DFT results

## Hf8Cr in I4/mmm, on the lattice of Nb8Cr
PBEsol+DMFT results
largest lasting moment of a d shell in the paramagnet: 0.559 μB
largest instantaneous moment of a d shell: 2.029 μB
mass enhancement of the quasiparticles: 1.096

## monoclinic ZrO2 in P21/c, -1.5% uniaxial strain along [001]
PBEsol results
mean electron effective mass: 1.38 m_e

## In$_2$PbZrO$_6$ in R3
mTASK results
median energy of the optical transitions: 8.658 eV

## PdIrSi$_2$ in P4mm
PBEsol results
density of states within about 0.2 eV of the Fermi level: 0.366 states/eV per atom
mean Fermi velocity: 5.258 10⁵ m/s
elastic constant C11: 210.8 GPa
elastic constant C12: 240.1 GPa
elastic constant C13: 161.8 GPa
elastic constant C33: 371.5 GPa

## AlSBr in C2/m
evGW0@PBEsol results
theoretical smallest direct gap: 5.772 eV

## Pt$_5$NiZn$_4$ in P4/mmm
MACE-MPA-0 (machine-learned potential) results
elastic constant C11: 137.1 GPa
elastic constant C12: 202.4 GPa
elastic constant C13: 169.0 GPa
elastic constant C33: 214.3 GPa
elastic constant C44: 80.67 GPa

## LiSe$_8$ in Cm
r2SCAN results
volume: 31 Å³/atom

## Nb$_2$VN$_3$ in Cm, +1.2% uniaxial strain along [100]
MACE-MPA-0 (machine-learned potential) results
volume: 10 Å³/atom

## PdSnSe$_4$ in P2$_1$/c
HSE06 results
theoretical band gap: 0.0 eV

## Sn3Sc2Se6 in P-31m
PBEsol results
volume: 27 Å³/atom

## NbV$_7$B$_8$ in C2, +2% biaxial strain in the (001) plane
PBEsol results
theoretical band gap: 0.0 eV

## Sc$_3$IrO in R$\bar{3}$c
SevenNet-0 (machine-learned potential) results
remark: without LO-TO splitting
highest zone-center phonon frequency: 368 cm-1